Computed values

Formula  System  Method  Remark  Result
reaction Rh(acac)(cod)* → Rh(CH3C(O)CHC(CH2)O)(cod)* + H* on Rh(111) precovered with 23.5 B per nm²  1.57 nm² cell, acac: acetylacetonate, cod: 1,5-cyclooctadiene  harmonic transition-state theory on RPBE//rev-vdW-DF2  the layer has a lower arrangement that the search missed; the surface itself rearranges; the search may have missed a lower arrangement of the layer; may be too fast, as any rise to the separated fragments isn't counted  log10 of the reaction probability per collision from the gas (300 °C) -17.6
HCOOH(ads) → HCO(ads) + OH(ads) on Ru(10-15) at an acac precoverage of 1.8 nm⁻²  1.69 nm² cell, acac: acetylacetonate  harmonic transition-state theory on RPBE//rev-vdW-DF2  any barrier to entering the layer is left out  log10 of the reaction probability per collision from the gas (300 °C, if the layer doesn't block it) -5.2
reaction Ir(cod)(Cp)* → Ir(Cp)* + cod* on Ir(211) precovered with 7.7 NH per nm²  1.82 nm² cell, cod: 1,5-cyclooctadiene  harmonic transition-state theory on RPBE//rev-vdW-DF2  DFT didn't follow the whole path; may be too fast, as any rise to the separated fragments isn't counted  log10 of the reaction probability per collision from the gas (300 °C, if the layer doesn't block it) -28.8
the reaction MoO2(acac)2* → MoO2(CH3C(O)CHC(CH2)O)(acac)* + H* on Mo(321) precovered with 5.4 CH3 per nm²  1.67 nm² cell, acac: acetylacetonate  harmonic transition-state theory on optB88-vdW//rev-vdW-DF2  the same calculation in rev-vdW-DF2 missed its lab check on clean surfaces' barriers; a stray imaginary mode, so a lower structure may lie near; the layer rearranges into a higher form than its reference, and a lower one may exist; the search may have missed a lower arrangement of the layer; may be too fast, as any rise to the separated fragments isn't counted  log10 of the reaction probability per collision from the gas (300 °C, if the layer doesn't block it) 0.0